DFT results

With DFT-r2SCAN, we obtain for Mn$_{3}$RhN antiperovskite a principal component of the electric field gradient at the manganese site of -5.03 ×10²¹ V/m², an electric field gradient asymmetry η at the manganese nucleus of 0.03, a magnitude of the Mn quadrupole coupling constant of 40.2 MHz, a max. NQR freq. (Mn) of 12.0 MHz, a principal component of the electric field gradient at the rhodium site of 1.27 ×10²¹ V/m² and an electric field gradient asymmetry η at the rhodium nucleus of 0.00.
With DFT-r2SCAN, we obtain for tetragonal La$_{4}$GaGe$_{2}$ (space group I$\bar{4}$2d) an unscreened plasma energy of the conduction electrons of 1.67 eV, a lowest plasmon excitation energy of 12.97 eV, a solar absorptance α$_{s}$ (opaque) of 49 %, a visible light transmission (VLT) through a 10 nm film of 29 %, a spectral extent of optical hyperbolicity of 0.00 eV and an average interband dielectric loss factor ε″ over the 800–2500 nm band of 30.
With DFT-r2SCAN, we obtain for Ga3AlN4 (space group Cm) a m*$_{DOS}$ (electrons) of 0.22 m_e, an effective density of states at the conduction band edge at 300 K of 2.6e+18 per cm³, an E$_{CB2}$ − E$_{CB1}$ of 1.94 eV, a hole eff. mass of 1.7 m_e, a m*$_{DOS}$,h of 2.2 m_e and a valence-band effective DOS at 300 K of 8.4e+19 per cm³.
With r2SCAN with spin–orbit coupling, we obtain for CaBe2N2 (space group I4/mcm) a SOC-induced valence-band spin splitting of 0.00 meV, a coefficient α of the SOC-induced valence-band spin splitting of 0.00 eV Å, a spin-orbit-induced spin splitting in the conduction band of 0.00 meV and a spin-splitting coefficient α$_{CB}$ of 0.00 eV Å.
With DFT-r2SCAN, we obtain for trigonal TiNi$_{3}$Al$_{2}$ (space group P$\bar{3}$m1) a mean atomic volume of 12 A^3/atom.
Calculations on orthorhombic Rb$_{3}$Ca$_{2}$H$_{4}$F$_{3}$ (space group Immm) with DFT-r2SCAN yield a heat of formation of -1.8 eV/atom.
With r2SCAN+U+rVV10, we obtain for triclinic Pb$_{2}$WF$_{8}$ (space group P$\bar{1}$) an electron effective mass at 28° from the normal to the ac plane of 32 m_e and an electron effective mass along an axis tilted 19 degrees from [110] of 33 m_e.
With DFT-r2SCAN, we obtain for SrRh2InSi (space group P4/nmm) a ρλ figure of merit along the worst transport axis of 21.8 ×10⁻¹⁶ Ω m².